{"compound": "rhombohedral Ti2AuC", "space_group": "R3m, #160", "method": "PET-OMAD-S (machine-learned potential)", "single-crystal elastic constant C44 [GPa]": 48.59, "ν_VRH": 0.333, "longitudinal acoustic velocity (polycrystalline average) [km s⁻¹]": 5.033, "isotropic aggregate VS [km s⁻¹]": 2.519, "elastic Debye temperature θD [K]": 353.8}
{"compound": "Ti4CoCu3", "space_group": "P4mm", "method": "DFT-HSE06", "volume per atom [Å³ per atom]": 13.9}
{"compound": "CeNiO3", "space_group": "R-3c", "method": "HISS", "net spin moment [μB/atom]": 0.40}
{"compound": "Cu2HgSiSe4", "space_group": "I-42m", "method": "DFT-PBEsol", "remark": "without LO-TO splitting", "highest phonon wavenumber at q = 0 (without LO–TO splitting) [cm⁻¹]": 399}
{"compound": "monoclinic ordered Ta0.75Nb0.25As0.5P0.5", "space_group": "Cm, #8", "method": "DFT-r2SCAN", "ΔEf [eV per atom]": -0.86}
{"compound": "monoclinic NbVB8", "space_group": "C2/m, #12", "method": "DFT-HSE06", "calculated band gap [eV]": 0.00}
{"compound": "triclinic Rb2ScInI4Br2", "space_group": "P-1, #2", "method": "DFT-PBEsol", "isotropic aggregate VS [km s⁻¹]": 1.148, "elastic Debye temperature θD [K]": 112.0}
{"compound": "monoclinic AlGa3N2PAs", "space_group": "Cm, #8", "method": "DFT-PBEsol", "calculated band gap [eV]": 0.00}
{"compound": "tetragonal CuInGa4Te8", "space_group": "P-42m, #111", "method": "DFT-PBEsol", "calculated smallest direct gap [eV]": 0.278}
{"compound": "orthorhombic AlBNP", "space_group": "Pmc2_1, #26", "method": "WC", "calculated band gap [eV]": 0.77}
{"compound": "monoclinic Ta2Li", "space_group": "P2_1/m, #11", "system": "on the lattice of Ta2Cu", "method": "DFT-HSE06", "average DOS within approximately ±0.2 eV of the Fermi level [states/eV per atom]": 0.766}
{"compound": "cubic Ba2InAsO6", "space_group": "Fm-3m, #225", "method": "DFT (LDA)", "remark": "without LO-TO splitting", "highest phonon wavenumber at q = 0 (without LO–TO splitting) [cm⁻¹]": 730}